GaN–Lu0.9Ga0.1O1.5 interface by r2SCAN with hybrid band edges (remark: a learned potential made the glass; this method failed a lab check: barrier for electrons) -> electron injection barrier 0.964 eV
AlGaN2(0001) with a CoSn2 overlayer by r2SCAN with HSE06 band edges (remark: this method failed its lab check) -> electron injection barrier 1.33 eV, hole injection barrier 2.85 eV
cubic CdTe(110) grown on orthorhombic LaScO3(100) by r2SCAN+rVV10 with HSE06 band edges -> valence-band offset (CdTe minus LaScO3) 2.46 eV, conduction-band offset (CdTe minus LaScO3) -2.08 eV
Tl in place of Ge or Si at the interface of Si0.5Ge0.5 on Ge(001), 1.55×10¹⁴ per cm² by r²SCAN (remark: the alloy is an ordered stand-in) -> energy change on moving the impurity from the main interface site to a substitutional site in the germanium interior -0.02 eV, relative energy ΔE (Ge site, Ge atomic layer 6, main interface site = 0) -0.01 eV, relative energy (Ge site in the 3rd Ge atomic layer vs. main interface site) 0.00 eV, energy for Ge-site substitution in the second atomic layer of Ge with respect to the main interfacial site 0.01 eV, relative energy E_rel on a lattice site in the 1st atomic plane of Ge (main interface site taken as zero) 0.07 eV, energy of the Ge-site substitutional defect in the first atomic layer on the Si0.5Ge0.5 side, relative to the primary interface site 0.12 eV
Fe(110)/Si-terminated La2SiO5(010) interface by r2SCAN+rVV10 (remark: this method failed a lab check: a work of adhesion's change between two substrates) -> ideal work of separation 1.12 J m⁻², work of adhesion (capped at twice the metal surface energy) 1.12 J m⁻², contact angle 127 deg
trigonal BaZnO2(01-12) grown on orthorhombic BaMgF4(010) by r2SCAN+rVV10 with HSE06 band edges -> valence-band offset (BaZnO2 minus BaMgF4) 3.88 eV, conduction-band offset (BaZnO2 minus BaMgF4) -1.60 eV
Pt(111)/layered boron nitride-type BN(0001) interface by r2SCAN+rVV10 with HSE06 band edges -> electron injection barrier 4.09 eV
P4/mbm Hf3Ge2(100) on Pnma CsPbBr3(010) by r2SCAN+rVV10 (remark: this method failed a lab check: work of separation) -> ideal work of separation 1.84 J m⁻²
Mg2La on ZnO(0001) by r²SCAN -> γ_int -7.64 J m⁻²
α-CdP2(100) grown on β-In2S3(001) by r2SCAN+rVV10 with HSE06 band edges -> valence-band offset (CdP2 minus In2S3) 1.24 eV, conduction-band offset (CdP2 minus In2S3) 1.43 eV
TaN(10-10) [P-6m2] on cubic ZnSe(110) by r2SCAN+rVV10 (remark: this method failed a lab check: work of separation) -> ideal work of separation 0.34 J m⁻²
TaSi2 on AlP(001) by r2SCAN with HSE06 band edges (remark: this method failed a lab check: a barrier's change between two contacts on one III–V crystal; this method failed a lab check: a barrier's change between two nitrides or other such compounds on Si or Ge) -> electron injection barrier 0.78 eV, hole injection barrier 1.48 eV
Al0.1875Ga0.8125As0.5625Sb0.4375/InP on InP(001) by HSE06 + SOC -> conduction-band offset (InP minus Al0.1875Ga0.8125As0.5625Sb0.4375) -0.271 eV, valence-band offset (Al0.1875Ga0.8125As0.5625Sb0.4375 minus InP) 0.720 eV, calculated bandgap of Al0.1875Ga0.8125As0.5625Sb0.4375 0.935 eV, calculated bandgap of InP 1.384 eV
HfGe2 on 3C-SiC(001) by r²SCAN -> γ_int 1.94 J m⁻²
InGaAs2(001) with a Mo3Si overlayer by r²SCAN -> γ_int 1.19 J m⁻²
Pm-3m LaCd(100) on P42/mnm FeGa3(001) by r2SCAN+rVV10 with HSE06 band edges (remark: this method failed a lab check: a barrier's change between two metals on one substrate) -> electron injection barrier 0.57 eV, hole injection barrier 0.35 eV